Calculations on cubic CGeSn₁₄ in F-43m, No. 216 with DFT-PBE yield a mean atomic volume of 33 Å^3/atom. With DFT (LDA), we obtain for the (100) surface of rutile WO2 in P42/mnm (4.9 Å film) a surface energy σ of 2.3 J/m2. Calculations on frohbergite (FeTe₂) with DFT (LDA) (remark: doubtful: it includes the strain energy of another functional's geometry) yield an E_f of -0.3 eV atom⁻¹. Experiment gives it a formation enthalpy of -17.3 kcal/mol (ε, 298 K). Calculations on the (001) surface of Fe2As in P4/nmm (17.3 Å film) with DFT-PBEsol yield a surface energy σ of 1.0 J/m2. With rev-vdW-DF2, we obtain for a (11-20) film of GeTe (about 8 Å thick, with Cd for the outermost Ge) a computed energy gap of 0.5 eV. Calculations on a (10-10)-oriented trigonal Fe₂Ni surface in P-3m1, No. 164 (7.0 Å film) with DFT-PBE yield a density of electronic states g(E) within roughly 0.2 eV on either side of the Fermi level of 0.930 states/eV per atom, a spin polarization near the Fermi level of -44.92 % and a maximum local spin moment of 2.789 Bohr magnetons. Calculations on rhombohedral GeSeSn₄Te₄ in R3m, No. 160 with PET-OMAD-S (machine-learned potential) yield a mean atomic volume of 29 Å^3/atom. Calculations on SrSnS3 in Pnma with r2SCAN+D3(BJ)-ATM yield a computed largest energy gap near the Fermi level of 1.129 eV and a computed HOMO-LUMO energy gap ΔEHL of 1.129 eV.